According to binary-encounter-Bethe (BEB) theory on Hartree-Fock orbitals with an ωB97M-V threshold, gaseous ZrCl2(OiPr) (name: dichloro(isopropoxo)zirconium) (remark: not checked against measurements; Hartree-Fock's electronic state may differ from DFT's) has an electron-impact total ionization cross section (TICS) at 50 eV of 18.0 Å², an electron-impact total ionization cross section (TICS) at 70 eV of 19.2 Å², an electron-impact total ionization cross section (TICS) at 100 eV of 18.8 Å², an electron-impact total ionization cross section (TICS) at 200 eV of 15.0 Å², an electron-impact total ionization cross section (TICS) at 500 eV of 8.80 Å² and an electron-impact total ionization cross section (TICS) at 1000 eV of 5.34 Å². According to binary-encounter-Bethe (BEB) theory on Hartree-Fock orbitals with an ωB97M-V threshold, gaseous Mo(CO)2 (name: dicarbonylmolybdenum) (remark: not checked against measurements; Hartree-Fock's electronic state may differ from DFT's; a ground state's spin is unsure) has an electron-impact total ionization cross section (TICS) at 50 eV of 10.8 Å², an electron-impact total ionization cross section (TICS) at 70 eV of 11.5 Å², an electron-impact total ionization cross section (TICS) at 100 eV of 11.4 Å², an electron-impact total ionization cross section (TICS) at 200 eV of 9.35 Å², an electron-impact total ionization cross section (TICS) at 500 eV of 5.67 Å² and an electron-impact total ionization cross section (TICS) at 1000 eV of 3.48 Å². At the binary-encounter-Bethe (BEB) theory on Hartree-Fock orbitals with an ωB97M-V threshold level, gaseous AlCpCl (name: chloro(cyclopentadienyl)aluminium) (remark: not checked against measurements) shows an electron-impact total ionization cross section (TICS) at 50 eV of 16.1 Å², an electron-impact total ionization cross section (TICS) at 70 eV of 16.7 Å², an electron-impact total ionization cross section (TICS) at 100 eV of 16.0 Å², an electron-impact total ionization cross section (TICS) at 200 eV of 12.3 Å², an electron-impact total ionization cross section (TICS) at 500 eV of 7.09 Å² and an electron-impact total ionization cross section (TICS) at 1000 eV of 4.26 Å². At the binary-encounter-Bethe (BEB) theory on Hartree-Fock orbitals with an ωB97M-V threshold level, gaseous Zr(OiPr)2 (name: diisopropoxozirconium) (remark: not checked against measurements; Hartree-Fock's electronic state may differ from DFT's; a ground state's spin is unsure; spin-contaminated) shows an electron-impact total ionization cross section (TICS) at 50 eV of 22.7 Å², an electron-impact total ionization cross section (TICS) at 70 eV of 24.0 Å², an electron-impact total ionization cross section (TICS) at 100 eV of 23.4 Å², an electron-impact total ionization cross section (TICS) at 200 eV of 18.7 Å², an electron-impact total ionization cross section (TICS) at 500 eV of 11.0 Å² and an electron-impact total ionization cross section (TICS) at 1000 eV of 6.72 Å². At the binary-encounter-Bethe (BEB) theory on Hartree-Fock orbitals with an ωB97M-V threshold level, gaseous AlMe(OtBu) (name: (tert-butoxo)(methyl)aluminium) (remark: not checked against measurements) shows an electron-impact total ionization cross section (TICS) at 50 eV of 17.0 Å², an electron-impact total ionization cross section (TICS) at 70 eV of 18.0 Å², an electron-impact total ionization cross section (TICS) at 100 eV of 17.5 Å², an electron-impact total ionization cross section (TICS) at 200 eV of 13.8 Å², an electron-impact total ionization cross section (TICS) at 500 eV of 8.05 Å² and an electron-impact total ionization cross section (TICS) at 1000 eV of 4.87 Å². At the binary-encounter-Bethe (BEB) theory on Hartree-Fock orbitals with an ωB97M-V threshold level, gaseous MoO(NH2) (name: amidooxomolybdenum) (remark: not checked against measurements; Hartree-Fock's electronic state may differ from DFT's) shows an electron-impact total ionization cross section (TICS) at 50 eV of 7.92 Å², an electron-impact total ionization cross section (TICS) at 70 eV of 8.48 Å², an electron-impact total ionization cross section (TICS) at 100 eV of 8.42 Å², an electron-impact total ionization cross section (TICS) at 200 eV of 6.94 Å², an electron-impact total ionization cross section (TICS) at 500 eV of 4.21 Å² and an electron-impact total ionization cross section (TICS) at 1000 eV of 2.59 Å². At the binary-encounter-Bethe (BEB) theory on Hartree-Fock orbitals with an ωB97M-V threshold level, gaseous W(CO)5(N2) (name: pentacarbonyl(dinitrogen)tungsten) (remark: not checked against measurements; its ionization threshold is unsure; Hartree-Fock's electronic state may differ from DFT's) shows an electron-impact total ionization cross section (TICS) at 50 eV of 18.2 Å², an electron-impact total ionization cross section (TICS) at 70 eV of 20.2 Å², an electron-impact total ionization cross section (TICS) at 100 eV of 20.5 Å², an electron-impact total ionization cross section (TICS) at 200 eV of 17.4 Å², an electron-impact total ionization cross section (TICS) at 500 eV of 10.8 Å² and an electron-impact total ionization cross section (TICS) at 1000 eV of 6.69 Å². According to binary-encounter-Bethe (BEB) theory on Hartree-Fock orbitals with an ωB97M-V threshold, gaseous SnEt3 (name: triethyltin) (remark: not checked against measurements) has an electron-impact total ionization cross section (TICS) at 50 eV of 20.4 Å², an electron-impact total ionization cross section (TICS) at 70 eV of 21.2 Å², an electron-impact total ionization cross section (TICS) at 100 eV of 20.3 Å², an electron-impact total ionization cross section (TICS) at 200 eV of 15.6 Å², an electron-impact total ionization cross section (TICS) at 500 eV of 8.96 Å² and an electron-impact total ionization cross section (TICS) at 1000 eV of 5.38 Å². According to binary-encounter-Bethe (BEB) theory on Hartree-Fock orbitals with an ωB97M-V threshold, gaseous Si(SH)3 (name: tris(sulfanyl)silicon) (remark: not checked against measurements) has an electron-impact total ionization cross section (TICS) at 50 eV of 14.7 Å², an electron-impact total ionization cross section (TICS) at 70 eV of 14.8 Å², an electron-impact total ionization cross section (TICS) at 100 eV of 13.8 Å², an electron-impact total ionization cross section (TICS) at 200 eV of 10.2 Å², an electron-impact total ionization cross section (TICS) at 500 eV of 5.69 Å² and an electron-impact total ionization cross section (TICS) at 1000 eV of 3.37 Å². According to binary-encounter-Bethe (BEB) theory on Hartree-Fock orbitals with an ωB97M-V threshold, gaseous Ir(EtCp)(cod) (name: (1,5-cyclooctadiene)(ethylcyclopentadienyl)iridium) (remark: not checked against measurements; Hartree-Fock's electronic state may differ from DFT's) has an electron-impact total ionization cross section (TICS) at 50 eV of 39.1 Å², an electron-impact total ionization cross section (TICS) at 70 eV of 41.4 Å², an electron-impact total ionization cross section (TICS) at 100 eV of 40.3 Å², an electron-impact total ionization cross section (TICS) at 200 eV of 31.9 Å², an electron-impact total ionization cross section (TICS) at 500 eV of 18.7 Å² and an electron-impact total ionization cross section (TICS) at 1000 eV of 11.4 Å². At the binary-encounter-Bethe (BEB) theory on Hartree-Fock orbitals with an ωB97M-V threshold level, gaseous AlH(tBu) (name: (tert-butyl)hydridoaluminium) (remark: not checked against measurements) shows an electron-impact total ionization cross section (TICS) at 50 eV of 14.4 Å², an electron-impact total ionization cross section (TICS) at 70 eV of 14.8 Å², an electron-impact total ionization cross section (TICS) at 100 eV of 14.1 Å², an electron-impact total ionization cross section (TICS) at 200 eV of 10.8 Å², an electron-impact total ionization cross section (TICS) at 500 eV of 6.15 Å² and an electron-impact total ionization cross section (TICS) at 1000 eV of 3.68 Å². According to binary-encounter-Bethe (BEB) theory on Hartree-Fock orbitals with an ωB97M-V threshold, gaseous HiPr-amd (name: N,N'-diisopropylacetamidine) (remark: not checked against measurements) has an electron-impact total ionization cross section (TICS) at 50 eV of 23.0 Å², an electron-impact total ionization cross section (TICS) at 70 eV of 24.6 Å², an electron-impact total ionization cross section (TICS) at 100 eV of 24.2 Å², an electron-impact total ionization cross section (TICS) at 200 eV of 19.3 Å², an electron-impact total ionization cross section (TICS) at 500 eV of 11.4 Å² and an electron-impact total ionization cross section (TICS) at 1000 eV of 6.90 Å². At the binary-encounter-Bethe (BEB) theory on Hartree-Fock orbitals with an ωB97M-V threshold level, gaseous Ni(CO)2(NH3) (name: amminedicarbonylnickel) (remark: not checked against measurements; its ionization threshold is unsure; Hartree-Fock's electronic state may differ from DFT's) shows an electron-impact total ionization cross section (TICS) at 50 eV of 9.76 Å², an electron-impact total ionization cross section (TICS) at 70 eV of 11.1 Å², an electron-impact total ionization cross section (TICS) at 100 eV of 11.6 Å², an electron-impact total ionization cross section (TICS) at 200 eV of 10.5 Å², an electron-impact total ionization cross section (TICS) at 500 eV of 6.93 Å² and an electron-impact total ionization cross section (TICS) at 1000 eV of 4.45 Å². According to binary-encounter-Bethe (BEB) theory on Hartree-Fock orbitals with an ωB97M-V threshold, gaseous SiMe2I (name: iododimethylsilicon) (remark: not checked against measurements) has an electron-impact total ionization cross section (TICS) at 50 eV of 14.3 Å², an electron-impact total ionization cross section (TICS) at 70 eV of 14.4 Å², an electron-impact total ionization cross section (TICS) at 100 eV of 13.5 Å², an electron-impact total ionization cross section (TICS) at 200 eV of 10.0 Å², an electron-impact total ionization cross section (TICS) at 500 eV of 5.62 Å² and an electron-impact total ionization cross section (TICS) at 1000 eV of 3.34 Å². According to binary-encounter-Bethe (BEB) theory on Hartree-Fock orbitals with an ωB97M-V threshold, gaseous Ta(NtBu)(NEt2)3 (name: (tert-butylimido)tris(diethylamido)tantalum (TBTDET)) (remark: not checked against measurements; Hartree-Fock's electronic state may differ from DFT's) has an electron-impact total ionization cross section (TICS) at 50 eV of 51.7 Å², an electron-impact total ionization cross section (TICS) at 70 eV of 55.2 Å², an electron-impact total ionization cross section (TICS) at 100 eV of 54.0 Å², an electron-impact total ionization cross section (TICS) at 200 eV of 43.1 Å², an electron-impact total ionization cross section (TICS) at 500 eV of 25.3 Å² and an electron-impact total ionization cross section (TICS) at 1000 eV of 15.4 Å². At the binary-encounter-Bethe (BEB) theory on Hartree-Fock orbitals with an ωB97M-V threshold level, gaseous Rh(PMe3) (name: (trimethylphosphine)rhodium) (remark: not checked against measurements; Hartree-Fock's electronic state may differ from DFT's) shows an electron-impact total ionization cross section (TICS) at 50 eV of 17.2 Å², an electron-impact total ionization cross section (TICS) at 70 eV of 17.9 Å², an electron-impact total ionization cross section (TICS) at 100 eV of 17.3 Å², an electron-impact total ionization cross section (TICS) at 200 eV of 13.7 Å², an electron-impact total ionization cross section (TICS) at 500 eV of 8.05 Å² and an electron-impact total ionization cross section (TICS) at 1000 eV of 4.88 Å². At the binary-encounter-Bethe (BEB) theory on Hartree-Fock orbitals with an ωB97M-V threshold level, gaseous HfCl(OH)2 (name: chlorodihydroxohafnium) (remark: not checked against measurements; Hartree-Fock's electronic state may differ from DFT's) shows an electron-impact total ionization cross section (TICS) at 50 eV of 10.2 Å², an electron-impact total ionization cross section (TICS) at 70 eV of 10.9 Å², an electron-impact total ionization cross section (TICS) at 100 eV of 10.7 Å², an electron-impact total ionization cross section (TICS) at 200 eV of 8.66 Å², an electron-impact total ionization cross section (TICS) at 500 eV of 5.20 Å² and an electron-impact total ionization cross section (TICS) at 1000 eV of 3.18 Å². At the binary-encounter-Bethe (BEB) theory on Hartree-Fock orbitals with an ωB97M-V threshold level, gaseous Mo(EtCp)H2 (name: (ethylcyclopentadienyl)dihydridomolybdenum) (remark: not checked against measurements; Hartree-Fock's electronic state may differ from DFT's) shows an electron-impact total ionization cross section (TICS) at 50 eV of 20.2 Å², an electron-impact total ionization cross section (TICS) at 70 eV of 21.3 Å², an electron-impact total ionization cross section (TICS) at 100 eV of 20.6 Å², an electron-impact total ionization cross section (TICS) at 200 eV of 16.3 Å², an electron-impact total ionization cross section (TICS) at 500 eV of 9.56 Å² and an electron-impact total ionization cross section (TICS) at 1000 eV of 5.79 Å². At the binary-encounter-Bethe (BEB) theory on Hartree-Fock orbitals with an ωB97M-V threshold level, gaseous BMeBr (name: bromo(methyl)boron) (remark: not checked against measurements) shows an electron-impact total ionization cross section (TICS) at 50 eV of 8.67 Å², an electron-impact total ionization cross section (TICS) at 70 eV of 8.90 Å², an electron-impact total ionization cross section (TICS) at 100 eV of 8.43 Å², an electron-impact total ionization cross section (TICS) at 200 eV of 6.41 Å², an electron-impact total ionization cross section (TICS) at 500 eV of 3.64 Å² and an electron-impact total ionization cross section (TICS) at 1000 eV of 2.17 Å². At the binary-encounter-Bethe (BEB) theory on Hartree-Fock orbitals with an ωB97M-V threshold level, gaseous MnCp(NH2) (name: amido(cyclopentadienyl)manganese) (remark: not checked against measurements; Hartree-Fock's electronic state may differ from DFT's) shows an electron-impact total ionization cross section (TICS) at 50 eV of 15.6 Å², an electron-impact total ionization cross section (TICS) at 70 eV of 16.5 Å², an electron-impact total ionization cross section (TICS) at 100 eV of 16.3 Å², an electron-impact total ionization cross section (TICS) at 200 eV of 13.2 Å², an electron-impact total ionization cross section (TICS) at 500 eV of 7.96 Å² and an electron-impact total ionization cross section (TICS) at 1000 eV of 4.89 Å². According to binary-encounter-Bethe (BEB) theory on Hartree-Fock orbitals with an ωB97M-V threshold, gaseous SiH(NMe2)3 (name: tris(dimethylamino)silane (3DMAS)) (remark: not checked against measurements) has an electron-impact total ionization cross section (TICS) at 50 eV of 24.5 Å², an electron-impact total ionization cross section (TICS) at 70 eV of 26.2 Å², an electron-impact total ionization cross section (TICS) at 100 eV of 25.6 Å², an electron-impact total ionization cross section (TICS) at 200 eV of 20.4 Å², an electron-impact total ionization cross section (TICS) at 500 eV of 12.0 Å² and an electron-impact total ionization cross section (TICS) at 1000 eV of 7.24 Å². According to binary-encounter-Bethe (BEB) theory on Hartree-Fock orbitals with an ωB97M-V threshold, gaseous AlMe(PH3) (name: methyl(phosphine)aluminium) (remark: not checked against measurements) has an electron-impact total ionization cross section (TICS) at 50 eV of 12.2 Å², an electron-impact total ionization cross section (TICS) at 70 eV of 12.0 Å², an electron-impact total ionization cross section (TICS) at 100 eV of 11.0 Å², an electron-impact total ionization cross section (TICS) at 200 eV of 8.05 Å², an electron-impact total ionization cross section (TICS) at 500 eV of 4.44 Å² and an electron-impact total ionization cross section (TICS) at 1000 eV of 2.62 Å². According to binary-encounter-Bethe (BEB) theory on Hartree-Fock orbitals with an ωB97M-V threshold, gaseous W(C6H6)2 (name: bis(benzene)tungsten) (remark: not checked against measurements; Hartree-Fock's electronic state may differ from DFT's) has an electron-impact total ionization cross section (TICS) at 50 eV of 37.4 Å², an electron-impact total ionization cross section (TICS) at 70 eV of 38.0 Å², an electron-impact total ionization cross section (TICS) at 100 eV of 36.0 Å², an electron-impact total ionization cross section (TICS) at 200 eV of 27.6 Å², an electron-impact total ionization cross section (TICS) at 500 eV of 15.8 Å² and an electron-impact total ionization cross section (TICS) at 1000 eV of 9.52 Å². According to binary-encounter-Bethe (BEB) theory on Hartree-Fock orbitals with an ωB97M-V threshold, gaseous BaI (name: barium monoiodide) (remark: not checked against measurements; too low, as an outer core shell is left out) has an electron-impact total ionization cross section (TICS) at 50 eV of 12.6 Å², an electron-impact total ionization cross section (TICS) at 70 eV of 11.4 Å², an electron-impact total ionization cross section (TICS) at 100 eV of 9.80 Å², an electron-impact total ionization cross section (TICS) at 200 eV of 6.58 Å², an electron-impact total ionization cross section (TICS) at 500 eV of 3.42 Å² and an electron-impact total ionization cross section (TICS) at 1000 eV of 1.97 Å².